MoO3-II was studied in r2SCAN+D4, where its largest principal value of the lattice thermal conductivity tensor at 300 K from r²SCAN with van der Waals interactions equals 12.7 W/m·K.
Fe2IrGa in F-43m was studied in r2SCAN, where its bulk modulus equals 198 GPa.
Within Boltzmann equation in r2SCAN, with Li's mass set to 63.5, orthorhombic lithium gallium sulfide LiGaS2 in Pna21, #33 (temperature: 300, mass of: Li, mass: 63.5) is found to have an orientation-averaged phonon thermal conductivity at 300 K from the Boltzmann transport equation using r²SCAN and a modified mass for one element of 6.37 W/m·K, a lattice thermal conductivity along the most conductive direction at 300 K (BTE, r2SCAN, atomic mass of one element changed) of 6.86 W/m·K, a lattice thermal conductivity along the least conductive direction at 300 K (BTE, r2SCAN, one element's atomic mass modified) of 6.01 W/m·K, a ratio of κ_ph along the most conductive direction to that along the least conductive at 300 K with one element assigned a different mass (Boltzmann transport, r²SCAN meta-GGA) of 1.14, a mean phonon thermal conductivity of the isotopically pure crystal at 300 K from the Boltzmann transport equation in r2SCAN, with the mass of one element altered of 6.54 W/m·K and an average phonon linewidth-to-frequency ratio at 300 K from the r2SCAN Boltzmann transport equation with the mass of one element modified of 1.54 %.
Within r2SCAN, tetragonal titanium niobium silicide Ti2NbSi2 in P4/mbm, #127 is found to have a ρ_ph(300 K) along the most conductive axis of 15.38 μΩ·cm.